Computed values

compound & symmetry & case & functional & r2SCAN work of adhesion to Cu(001) [J/m^2] & r2SCAN wetting ratio with Cu(001) \\
\hline
WC-type ruthenium monoboride & - & partner: Cu(001) & r2SCAN & 3.19 & 0.91 \\
MgPd11P2 & No. 123 & partner: Cu(001), face: (0 0 1) & r2SCAN & 3.27 & 0.94 \\